DFT results

La6IrO12 (space group R-3) / DFT-LDA / largest atomic spin magnetic moment 1.490 μB
TaVMn (space group Imma), neutral V-on-Ta antisite, 36-atom cell / DFT (PBEsol) (remark: doubtful: the cells may be in different spin or electronic states, so their differences needn't come from the stated change) / density of states N(E) averaged over approximately E_F ± 0.4 eV 1.079 states/eV per atom
palladium bismuth manganese oxide Pd3Bi2MnO8 (space group P-1, triclinic), Sb substituting for Bi, 1 out of 4 / r2SCAN+rVV10 (remark: doubtful: it includes the strain energy of another functional's geometry) / ΔE_sub 0.30 eV
(110) B2 CaHg surface, slab thickness = 13.1 Å / rev-vdW-DF2 / density of states N(E) averaged over approximately E_F ± 0.2 eV 0.602 states/eV per atom
(100) intermetallic ZrPd2Au surface (space group I4/mmm, tetragonal), slab thickness = 8.1 Å / EAM (force field) / surface energy per unit area 1.46 J m⁻²
intermetallic Hf4ZrCu (space group P4/mmm, tetragonal) / MACE-MPA-0 (machine-learned potential) / volume 20.7 Å^3/atom
(110) intermetallic MgIr4 surface (space group I4/m, tetragonal), slab thickness = 8.6 Å / r2SCAN+rVV10 / density of states N(E) averaged over approximately E_F ± 0.2 eV 0.876 states/eV per atom
intermetallic Sc4AuGa3 (space group P4/mmm, tetragonal), neutral antisite Sc on the Ga sublattice (site 1 of 2), 32-atom cell, chemical potentials of the pure elements / HSE06 hybrid DFT (remark: doubtful: it includes the strain energy of another functional's geometry) / formation energy E_f 1.19 eV
Cu2SiTe4 (space group I-42m, tetragonal), I substituting for Te, x_I = 3.12% / r2SCAN meta-GGA / lattice parameter a 5.950 Å / lattice parameter c 11.03 Å / ⟨d_NN⟩ (dopant site, 3-fold coordination) 2.649 Å / atomic volume change ΔΩ/Ω_0 0.641 %
Nb6IrAu (space group Pm-3) / HSE06 hybrid DFT / calculated band gap E_g 0.00 eV
lanthanum palladium telluride La2Pd2Te (space group P4/mbm, tetragonal) / DFT (PBEsol) / volume 24.0 Å^3/atom
intermetallic Sc3Au3Zn2Sn (space group Amm2, orthorhombic) / HSE06 hybrid DFT / density of states N(E) averaged over approximately E_F ± 0.4 eV 0.332 states/eV per atom
silver copper indium selenide AgCuIn2Se4 (space group I-42m, tetragonal), (100) slab, slab thickness = 8.9 Å / PET-OMAD-S (machine-learned potential) / surface energy per unit area 0.78 J m⁻²
ZrSn3S5Te3 (space group P3m1), As substituting for S (site 1 of 5), 1 in 15 / r2SCAN+SOC (remark: doubtful: it includes the strain energy of another functional's geometry) / ΔE_sub 0.93 eV
lanthanum iron zinc carbide La2FeZnC (space group P4/mmm, tetragonal) / HSEsol / elastic stiffness coefficient c33 315.8 GPa / elastic stiffness coefficient c44 30.06 GPa / polycrystalline Poisson's ratio ν (Hill average) 0.283
titanium tin sulfide TiSn3S8 (space group P3m1, trigonal) / optB86b-vdW / calculated width of the largest electronic gap close to E_F 0.575 eV / calculated E_LUMO − E_HOMO 0.575 eV